DFT results

- one Cr atom on free-standing monolayer 1T-PtS2 with two S vacancies, one in each face and as close as they can be: rev-vdW-DF2 on r²SCAN+rVV10 geometries (remark: the same calculation in r2SCAN+rVV10 missed its lab check; may not be converged; the empty opening is metastable; the highest hop lies on one face, not in the crossing) energy relative to the free atom (at the transition state for passing through) -2.98 eV, energy relative to an adatom on the pristine sheet (at the transition state for passing through) -1.10 eV
- single Ni atom on free-standing graphene with a six-atom vacancy (one ring removed) whose 6 edge atoms are substituted by O: r²SCAN+rVV10 (remark: this method missed its lab check; the saddle is unconfirmed) energy relative to the free atom (at the transition state for passing through) -0.29 eV, energy relative to bulk Ni (at the transition state for passing through) 4.56 eV, energy relative to an adatom on the pristine sheet (at the transition state for passing through) 0.91 eV
- one Ca atom on free-standing monolayer GaSe with one Se vacancy in the upper face: r²SCAN+rVV10 (remark: this method missed its lab check) energy relative to the free atom (at the transition state for passing through) -1.79 eV, energy relative to bulk Ca (at the transition state for passing through) 0.45 eV, energy relative to an adatom on the pristine sheet (at the transition state for passing through) 0.01 eV
- Ga (single atom) / free-standing 1L h-BN with tetravacancy (1 B + 3 adjacent atoms missing): r²SCAN+rVV10 (remark: this method missed its lab check; the top is a crossing of two electronic states) energy relative to the free atom (at the transition state for passing through) 1.30 eV, energy relative to bulk Ga (at the transition state for passing through) 4.33 eV, energy relative to an adatom on the pristine sheet (at the transition state for passing through) 1.62 eV
- one Cu atom on free-standing monolayer 1H-MoS2 with one S vacancy in the upper face, at 4% biaxial tension: HSE06+rVV10 on r²SCAN+rVV10 geometries (remark: the same calculation in r2SCAN+rVV10 missed its lab check; the top is a crossing of two electronic states) energy relative to the free atom (at the transition state for passing through) -1.39 eV, energy relative to an adatom on the pristine sheet (at the transition state for passing through) 0.60 eV
- one Ir atom on free-standing 1L 1H-MoS2 with a 21.8°-misoriented 5-7 tilt boundary with S-S bonds: HSE06+rVV10 on r²SCAN+rVV10 geometries (remark: the same calculation in r2SCAN+rVV10 missed its lab check; the path didn't fully converge) energy relative to the free atom (at the transition state for passing through) -5.90 eV, energy relative to an adatom on the pristine sheet (at the transition state for passing through) -2.87 eV
- one Au atom on free-standing monolayer 1H-MoTe2 with O in place of one Te of the upper face: r²SCAN+rVV10 (remark: this method missed its lab check) energy relative to the free atom (at the transition state for passing through) 0.15 eV, energy relative to bulk Au (at the transition state for passing through) 3.97 eV, energy relative to an adatom on the pristine sheet (at the transition state for passing through) 1.55 eV
- single Rh atom on freestanding pristine monolayer 1T-PtS2: RPBE on r²SCAN+rVV10 geometries (remark: the same calculation in r2SCAN+rVV10 missed its lab check; may not be converged) energy relative to the free atom (at the transition state for passing through) -0.14 eV
- single Ga atom on freestanding 1T-ZrS2 monolayer with one S vacancy in the top S layer: HSE06+rVV10 on r²SCAN+rVV10 geometries (remark: the same calculation in r2SCAN+rVV10 missed its lab check) energy relative to the free atom (at the transition state for passing through) -0.19 eV, energy relative to an adatom on the pristine sheet (at the transition state for passing through) 2.24 eV
- single Ru atom on freestanding 1H-WS2 monolayer with an S divacancy formed by removing the top and bottom S atoms of one column: rev-vdW-DF2 on r²SCAN+rVV10 geometries (remark: the same calculation in r2SCAN+rVV10 missed its lab check; the saddle is unconfirmed) energy relative to the free atom (at the transition state for passing through) -1.56 eV, energy relative to an adatom on the pristine sheet (at the transition state for passing through) 1.31 eV
- single Au atom on free-standing graphene with a six-atom vacancy (one ring removed) whose 6 edge atoms are each terminated by one F: RPBE on r²SCAN+rVV10 geometries (remark: the same calculation in r2SCAN+rVV10 missed its lab check) energy relative to the free atom (at the transition state for passing through) 2.10 eV, energy relative to an adatom on the pristine sheet (at the transition state for passing through) 1.89 eV
- W (single atom) / free-standing pristine 1L 1H-MoS2: rev-vdW-DF2 on r²SCAN+rVV10 geometries (remark: the same calculation in r2SCAN+rVV10 missed its lab check) energy relative to the free atom (at the transition state for passing through) -1.00 eV
- single K atom on freestanding pristine monolayer 1T-PtSe2: rev-vdW-DF2 on r²SCAN+rVV10 geometries (remark: the same calculation in r2SCAN+rVV10 missed its lab check; may not be converged) energy relative to the free atom (at the transition state for passing through) 2.63 eV
- one Fe atom on free-standing pristine monolayer InSe: HSE06+rVV10 on r²SCAN+rVV10 geometries (remark: the same calculation in r2SCAN+rVV10 missed its lab check; may not be converged) energy relative to the free atom (at the transition state for passing through) -0.67 eV
- one Au atom on free-standing pristine monolayer GaSe: HSE06+rVV10 on r²SCAN+rVV10 geometries (remark: the same calculation in r2SCAN+rVV10 missed its lab check; may not be converged) energy relative to the free atom (at the transition state for passing through) 0.12 eV
- one Pb atom on free-standing pristine monolayer 1T-SnS2: HSE06+rVV10 on r²SCAN+rVV10 geometries (remark: the same calculation in r2SCAN+rVV10 missed its lab check; may not be converged; the highest hop lies on one face, not in the crossing) energy relative to the free atom (at the transition state for passing through) -0.30 eV
- one Ta atom on free-standing monolayer 1T-HfSe2 with one Se vacancy in the upper face: RPBE on r²SCAN+rVV10 geometries (remark: the same calculation in r2SCAN+rVV10 missed its lab check; may not be converged) energy relative to the free atom (at the transition state for passing through) -3.10 eV, energy relative to an adatom on the pristine sheet (at the transition state for passing through) 1.29 eV
- Sb single atom on pristine 2D hexagonal bilayer SiO2, free-standing: HSE06+rVV10 on r²SCAN+rVV10 geometries (remark: the same calculation in r2SCAN+rVV10 missed its lab check; the top is a crossing of two electronic states) energy relative to the free atom (at the transition state for passing through) 2.45 eV
- one Au atom on free-standing monolayer 1H-WS2 with one W vacancy: r²SCAN+rVV10 (remark: this method missed its lab check; may not be converged) energy relative to the free atom (at the transition state for passing through) -3.55 eV, energy relative to bulk Au (at the transition state for passing through) 0.27 eV, energy relative to an adatom on the pristine sheet (at the transition state for passing through) -2.58 eV
- single Sb atom on freestanding pristine monolayer 1T-PtSe2: HSE06+rVV10 on r²SCAN+rVV10 geometries (remark: the same calculation in r2SCAN+rVV10 missed its lab check; may not be converged) energy relative to the free atom (at the transition state for passing through) 1.03 eV
- one Ca atom on free-standing monolayer 1H-TaS2 with two S vacancies, one in each face and as close as they can be: RPBE on rev-vdW-DF2 geometries (remark: the same calculation in r2SCAN+rVV10 missed its lab check) energy relative to the free atom (at the transition state for passing through) -0.65 eV, energy relative to an adatom on the pristine sheet (at the transition state for passing through) 3.53 eV
- one Na atom on suspended single-layer 1T-SnS2 with a closest-spaced pair of V_S, one per face: rev-vdW-DF2 on r²SCAN+rVV10 geometries (remark: the same calculation in r2SCAN+rVV10 missed its lab check) energy relative to the free atom (at the transition state for passing through) -0.79 eV, energy relative to an adatom on the pristine sheet (at the transition state for passing through) 1.50 eV
- one Sb atom on free-standing graphene with a six-atom hole (one ring): RPBE on r²SCAN+rVV10 geometries (remark: the same calculation in r2SCAN+rVV10 missed its lab check; the saddle is unconfirmed) energy relative to the free atom (at the transition state for passing through) -5.20 eV, energy relative to an adatom on the pristine sheet (at the transition state for passing through) -5.29 eV
- one Sr adatom on free-standing graphene containing a V3 triple vacancy: rev-vdW-DF2 on r²SCAN+rVV10 geometries (remark: the same calculation in r2SCAN+rVV10 missed its lab check; the saddle is unconfirmed) energy relative to the free atom (at the transition state for passing through) -1.23 eV, energy relative to an adatom on the pristine sheet (at the transition state for passing through) -0.29 eV
- single Cu atom on freestanding pristine monolayer 1T-HfS2: r²SCAN+rVV10 (remark: this method missed its lab check; may not be converged) energy relative to the free atom (at the transition state for passing through) -0.15 eV, energy relative to bulk Cu (at the transition state for passing through) 3.99 eV
- one K atom on free-standing monolayer h-BN with a six-atom hole (one ring): RPBE on r²SCAN+rVV10 geometries (remark: the same calculation in r2SCAN+rVV10 missed its lab check; the saddle is unconfirmed) energy relative to the free atom (at the transition state for passing through) -2.64 eV, energy relative to an adatom on the pristine sheet (at the transition state for passing through) -2.72 eV
- single Mn atom on free-standing graphene with a six-atom vacancy (one ring removed) whose 6 edge atoms are each terminated by one F: rev-vdW-DF2 on r²SCAN+rVV10 geometries (remark: the same calculation in r2SCAN+rVV10 missed its lab check; the top is a crossing of two electronic states) energy relative to the free atom (at the transition state for passing through) 0.55 eV, energy relative to an adatom on the pristine sheet (at the transition state for passing through) 0.75 eV
- one hafnium atom on a suspended hexagonal BN single layer with one nitrogen monovacancy: RPBE on r²SCAN+rVV10 geometries (remark: the same calculation in r2SCAN+rVV10 missed its lab check; the highest hop lies on one face, not in the crossing) energy relative to the free atom (at the transition state for passing through) -1.34 eV, energy relative to an adatom on the pristine sheet (at the transition state for passing through) -1.22 eV
- single Fe atom on freestanding 1T-PtS2 monolayer with one S vacancy in the top S layer: rev-vdW-DF2 on r²SCAN+rVV10 geometries (remark: the same calculation in r2SCAN+rVV10 missed its lab check) energy relative to the free atom (at the transition state for passing through) -2.26 eV, energy relative to an adatom on the pristine sheet (at the transition state for passing through) 0.04 eV
- single Re atom on freestanding pristine monolayer 1T-PtSe2: HSE06+rVV10 on r²SCAN+rVV10 geometries (remark: the same calculation in r2SCAN+rVV10 missed its lab check; may not be converged; a second code binds it more weakly) energy relative to the free atom (at the transition state for passing through) -2.81 eV
- single Mo atom on freestanding 1T-ZrS2 monolayer with one S vacancy in the top S layer: rev-vdW-DF2 on r²SCAN+rVV10 geometries (remark: the same calculation in r2SCAN+rVV10 missed its lab check; the top is a crossing of two electronic states) energy relative to the free atom (at the transition state for passing through) -2.39 eV, energy relative to an adatom on the pristine sheet (at the transition state for passing through) 2.22 eV
- Ru (single atom) / free-standing pristine 1L 1H-MoSe2: RPBE on r²SCAN+rVV10 geometries (remark: the same calculation in r2SCAN+rVV10 missed its lab check) energy relative to the free atom (at the transition state for passing through) -0.46 eV